Compound; System; Functional; Remark; Result
N vacancy close to the GaN(1-100)/Si3N4 interface; 1.6 Å from the interface 2 plane, in GaN, coordinated to 4 Ga; TASK; "one site in one model; a metastable level in HSE06; the same calculation in HSE06 missed its lab check"; transition level above valence band of GaN (+2/+1) 0.17 eV
O-vacancy–2H complex near the interface of a SiO2 overlayer on GaN(1-100); at a depth of 0.7 Å in amorphous SiO2 from interface 1; TASK; "one site in one model; one charge is only metastable; the passivant doesn't stay bonded at the defect; includes a wider rearrangement of the stack; the same calculation in HSE06 missed its lab check"; "transition level above valence band of GaN (+4/+2) -1.10 eV; transition level above valence band of GaN (+3/+2) -3.17 eV"
N_O defect near the Al2O3-on-GaN(0001) interface; interface 1 between GaN (Ga face, (0001)) and amorphous Al2O3, 4.7 Å into the Al2O3, 3 Al nearest neighbours; DFT-HSE06; "one site in one model; this method missed its lab check"; "transition level above valence band of GaN (0/-1) 1.04 eV; transition level below conduction band of GaN (0/-1) 2.17 eV; transition level above valence band of amorphous Al2O3 (0/-1) 1.96 eV; transition level below conduction band of amorphous Al2O3 (0/-1) 3.48 eV"
interstitial O near the interface of Al2SiO5 on GaN(0001); 3.1 Å into the amorphous Al2SiO5 from interface 2, the N face, (000-1), of GaN against Al2SiO5, bonded to 1 Al + 1 O at charge +1, bonded to 1 Al + 1 Si at charge -2; TASK; "one site in one model; a metastable level in HSE06; includes a wider rearrangement of the stack; the defect moves or rebonds away from this site; the same calculation in HSE06 missed its lab check"; transition level above valence band of GaN (-1/-2) 0.81 eV
Ga vacancy near the GaN(0001)/HfO2 interface; 6.1 Å into the GaN from interface 1 (Ga-face (0001) GaN against HfO2), site bonded to 4 N; DFT-HSE06; "one site in one model; a metastable level; a broken-symmetry spin state; this method missed its lab check"; "transition level above valence band of GaN (+1/0) 0.72 eV; transition level below conduction band of GaN (+1/0) 2.49 eV; transition level above valence band of amorphous HfO2 (+1/0) 1.84 eV; transition level below conduction band of amorphous HfO2 (+1/0) 3.72 eV"
near-interface V_Ga, fully strained (pseudomorphic) Al0.5Ga0.5N on GaN(0001); in Al0.5Ga0.5N, 1.6 Å from interface 1 (GaN (0001), Ga face, against Al0.5Ga0.5N), 4 N first neighbours; DFT-HSE06; "one site in one model; a metastable level; the defect moves or rebonds away from this site; this method missed its lab check"; "transition level above valence band of GaN (+3/+2) 0.94 eV; transition level below conduction band of GaN (+3/+2) 2.28 eV; transition level above valence band of Al0.5Ga0.5N (+3/+2) 1.26 eV; transition level below conduction band of Al0.5Ga0.5N (+3/+2) 2.89 eV"